First-principles data

We ran DFT (PBEsol) on the band of the Si-Cl stretch of Cl bonded to Si (one mode per cell) at the reacting site after the step SiH3Cl(g) → SiH2Cl* + H* (at the two atoms of one dimer (bare Si and bare Si)) on clean Si(001)-(2×1) surface (2.4 nm² supercell) (remark: the product may have lower forms) and found that its ν̃_harm is 512 1/cm.
We ran r²SCAN+rVV10 on a loss peak (mostly the O-H stretch of weakly hydrogen-bonded OH bonded to Si; the higher in wavenumber of 2 such) in the infrared difference spectrum (after less before, reacting groups only, field normal to the surface, 20 cm-1 line width) of the step O-HfCl3* + NH3 → O-HfCl2(NH2)* + HCl (earlier: HfCl4 binds at O-H and loses Cl as HCl) on hydroxylated α-cristobalite SiO2(101) (single silanols, 4.9 OH/nm²) (1.6 nm² supercell) (remark: such values missed their lab check in r2SCAN+rVV10; the product may have lower forms) and found that its ν̃_harm is 3783 1/cm.